NaLiTaNbO6 (R3); r2SCANh (remark: doubtful: it includes the strain energy of another functional's geometry); alloy formation enthalpy from the R3 parent compounds NaLiNb2O6 and NaLiTa2O6: 0.703 meV per atom